2H delafossite CuAlO2 by r2SCAN => max. principal κ_L (300 K, BTE, r2SCAN) 78.62 W/m·K
orthorhombic Sr2Si (Pnma, no. 62), temperature: 900, bands: hse06 by Boltzmann transport with scattering in proportion to the density of states (r2SCAN's bands fitted to HSE06's, with spin-orbit coupling) => S (undoped, T = 900 K, τ⁻¹ ∝ DOS) -461 μV K⁻¹
CaCo2As2 (I4/mmm, no. 139) by phonons alone in PBEsol, with the spins held in order, at 300 K => electronic mean free path ℓ (300 K, phonon scattering only) 6.45 nm, intrinsic (phonon-limited) resistivity ρ at 300 K 24.42 μΩ·cm
NaBeSb (P63/mmc), temperature: 900, bands: hse06, carriers: holes, doping: 19 by perturbation theory (r2SCAN) => ε_∞ used in AMSET 8.6
rock-salt LaO (Fm-3m, no. 225) by PBEsol => line resistivity at 8 nm linewidth and 300 K (square cross-section) 24.0 μΩ·cm
Te4O9 (R-3) by Meep, on r2SCAN+rVV10 with the gap of HSE06 => metalens zone efficiency at 532 nm 39.9 %
BaZnAsH (P4/nmm, no. 129) by r2SCAN+rVV10 => mean atomic volume 20.9 Å^3/atom
NiGeO3 (R-3, no. 148) by r2SCAN => density ρ 6.21 g cm⁻³, E_hull (compound itself excluded from the hull) 28 meV per atom, E_coh per atom 4.98 eV/atom